Calculated properties

When the solute element Al at the (110)-oriented free surface of cubic Mo (space group Im-3m) ((5 4 -1) vicinal slab, no reconstruction, steps ∥ [1-11], terraces 11.5 Å across, 1 step-bound Al adatom/8.1 Å of step) is calculated with GGA-PBEsol (remark: converged only to about 0.04 eV), the work function change relative to the clean surface is 0.03 eV. We ran r²SCAN+rVV10 on Pt(MeCp)Me3 adsorbed on Ge(100)-(2×1), with one H on each dimer atom (not dissociated, surface concentration 0.78E14 cm-2) (remark: not checked against measurements) and found that its ΔE_ads (negative means binding) is -0.54 eV. We ran ωB97M-V/SMD//B3LYP-D4 with 12 explicit outer waters on [Ru(C3H10N2)(H2O)4]³⁺(aq) (octahedral, doublet, ligand bound by 2 amine N; ligand, in any protonation state: 1,3-diaminopropane) and found that its net intrinsic atomic orbital charge of the outer-sphere water molecules is 0.73 e. We ran r²SCAN+rVV10 on the ligand transfer F* + BCl3 → Cl* + BFCl2, which hands Cl to a top Si atom (originally bonded to 3 O and 1 F) on amorphous SiO2 with 4.1 F per nm² (1.45 nm² cell) (remark: one patch of a glass that a learned potential made) and found that its chlorine-silicon distance in the transition-state geometry, for the bond that forms is 2.34 Å, its boron-fluorine distance in the transition-state geometry, for the bond that forms is 1.52 Å, its r(B-Cl) at the TS, bond broken is 1.97 Å, its r(F-Si) at the TS, bond broken is 1.85 Å and its lower bound for the TS imaginary mode (magnitude) is 86 cm⁻¹. When an O atom (bonded to 2 In, 1 Ga and 1 Zn; 3.87 Å from the defect) at an O vacancy (charge +2; the missing O was bonded to 1 In, 1 Ga and 2 Zn; nearest metals Zn at 2.2 Å, In at 2.5 Å, Ga at 2.7 Å, Zn at 3.0 Å and In at 3.5 Å) in amorphous InGaZnO4 (cooled at 3 K/ps) is calculated with HSE06 on r²SCAN geometries (remark: such values missed their lab check; a learned potential made the glass; includes a lasting rearrangement of the glass), the ¹⁷O NMR quadrupolar coupling parameter C_Q is -1.88 MHz. We ran ωB97M-V without VV10//ωB97X-D3(BJ) on gaseous Al(OMe)2 (name: dimethoxoaluminium) (remark: not checked against measurements) and found that its static electronic polarizability (αxx + αyy + αzz)/3 is 10.2 Å3. When an ordered monolayer of the phosphonic acid C12H27O3P (R-PO(OH)2 → RPO3* + H2, R = dodecyl) on clean TiN(100) surface (molecules packed at 3.74 per nm², 1 to a cell) is calculated with rev-vdW-DF2 (remark: not checked against measurements), the energy change per molecule on reaction of the gas with the uncoated surface (negative if energy is released) is -3.60 eV, the reaction energy per unit area relative to the uncoated surface and gas-phase molecules (negative = favorable) is -13.5 eV/nm² and the WF of the uncoated surface is 3.20 eV. We ran ωB97M-V//ωB97X-D3(BJ) on the gas-phase dissociative electron attachment e⁻ + FeBr(CO)2 → Fe(CO)2⁻ + Br (remark: not checked against measurements; a ground state's spin is unsure; spin-contaminated) and found that its 0 K thermochemical threshold energy is 2.79 eV. When a N dopant on an O site paired with a C dopant on an Al site in sapphire (Al2O3) (charge +1, spin 1/2, about C1 symmetry, nucleus: N with 1 C at 1.33 Å and 2 Al at 2.05 to 2.13 Å, part of the defect and with the most spin) is calculated with DD-PBE0 on HSE06 geometries (remark: this charge is never the stable one), the a_iso(¹⁴N) is 32.4 MHz, the dipolar hyperfine coupling T of ¹⁴N (A∥ = A_iso + 2T) is 34.3 MHz, the quadrupolar coupling constant CQ for nitrogen-14 is -4.27 MHz and the spin-up minus spin-down electron count in the atom's Voronoi cell is 0.657 electrons. We ran LAK on r²SCAN geometries on an O atom (bonded to 2 In and 1 Zn at 1.84 to 2.16 Å) in amorphous 2:1:1 indium-gallium-zinc oxide (sample 6, generated by quenching, no defect introduced) (remark: such values missed their lab check; a learned potential made the glass) and found that its ¹⁷O NMR quadrupolar coupling parameter C_Q is 4.74 MHz. We ran HSE06 hybrid DFT on a Si dangling bond (backed by three Si, a centre of the Pb family) near the interface of interface between Si4O5N2 and Si(001) (depth in Si = 0.9 Å, relative to interface 1) (remark: one site in one model) and found that its total spin magnetization in charge state -1 is 0.00 Bohr magnetons, its shortest interatomic distance from the Si atom to a bonded neighbor, Si, charge state -1 is 2.302 Å and its q_IAO(Si), charge state -1 is -0.41 e. When the gas-phase addition MoO2Br2 + BH3 → MoH(O)(BH2O)Br2 is calculated with ωB97X-D3(BJ), the Hirshfeld charge q_Mo in reactant 1 is 0.83 e, the second reactant's reacting B–H bond length is 1.20 Å, the Mayer bond order of the second reactant's reacting boron–hydrogen bond is 0.98 and the Hirshfeld charge on B in the second reactant is 0.18 e. We ran HSE06-D3(BJ)//r²SCAN+rVV10 on the reaction H* + H* → H2(g) (recombinative desorption) at neighbouring atoms of two dimers in one row (Ge-H and Ge-H) on H-covered Si(001)-2×1, with its top two layers of Ge (surface supercell of 2.36 nm²) (remark: not checked against measurements) and found that its overall reaction energy, products separated is 1.74 eV, its reaction energy ΔE before by-product desorption, products adsorbed is 1.71 eV and its desorption energy of the volatile product is 0.03 eV. When the La–Tl pair (neutral atoms, isolated) (different orbitals for different spins, lowest state found) is calculated with scalar-relativistic r²SCAN, the spin-squared expectation value ⟨S²⟩ at 0.9 Å is 6.01, the spin-squared expectation value ⟨S²⟩ at 1 Å is 0.87, the spin-squared expectation value ⟨S²⟩ at 1.1 Å is 0.00, the spin-squared expectation value ⟨S²⟩ at 1.2 Å is 0.00, the spin-squared expectation value ⟨S²⟩ at 1.3 Å is 0.00 and the spin-squared expectation value ⟨S²⟩ at 1.4 Å is 0.00. When gaseous TaF4(NCO)⁺ (doublet, cation of: tetrafluoro(isocyanato)tantalum) is calculated with ωB97X-D3(BJ), the highest Hirshfeld spin population among the fluorine atoms is 0.01 and the Hirshfeld spin population on the isocyanato ligand is 0.96. When the reaction W((CH3)3CN)(N(CH3)2)* → W(N(CH3)2)* + (CH3)3CN* on Si-terminated tetragonal WSi2(112) is calculated with optB88-vdW//rev-vdW-DF2 (remark: the same calculation in rev-vdW-DF2 missed its lab check), the Ea from the adsorbed reactant is 1.62 eV.